Simulation summary

When the O atom (of those within 4 Å) whose 1s level changes most at an O vacancy (charge +2) in amorphous In-Zn mixed oxide with a molar In-to-Zn ratio of 1:1 is calculated with r2SCAN with a full core hole (remark: such values missed their lab check; a learned potential made the glass; some sites aren't minima in HSE06; some sites include a lasting rearrangement of the glass), the intensity-weighted mean energy of O K-edge absorption in the 528–548 eV range, averaged over 16 sites, with spectra broadened by 1 eV and calibrated to the measured peak of ZnO is 538.30 eV, the centroid energy Ec of the O K-edge X-ray absorption spectrum (integration window 528–548 eV, 1 eV broadening, measured ZnO peak as energy calibrant, smallest value for 16 sites) is 537.86 eV, the spectral centre of mass of the O K-edge absorption (528 to 548 eV, 1 eV smearing, calibrated using the measured peak of ZnO, maximum among 16 sites) is 538.61 eV, the O K-edge NEXAFS centroid variability between sites (1 SD, n = 16) is 0.20 eV, the intensity-weighted mean energy of the O K-edge absorption from 528 to 548 eV, averaged over the 6 sites bonded to 2 indium and 2 zinc atoms, with 1 eV broadening and calibration to the measured peak of ZnO is 538.35 eV and the intensity-weighted mean energy of the O K-edge absorption from 528 to 548 eV, averaged over the 4 sites bonded to 3 indium and 1 zinc atoms, with 1 eV broadening and calibration to the measured peak of ZnO is 538.23 eV.